Simulation summary

bare α-quartz SiO2(0001) reconstructed into surface Si–O–Si bridges, etch step (*O)2SiF2 + HF(g) + HF(g) → (*O)SiF3 + *OH + HF(g) (HF breaking the Si-O back bond, with a second HF as the proton's relay; once the site has reacted with 2 HF), cell area 1.44 nm² | r2SCAN+rVV10 | newly formed Si–F bond distance in the product state: 1.56 Å | newly formed O–H bond distance in the product state: 0.97 Å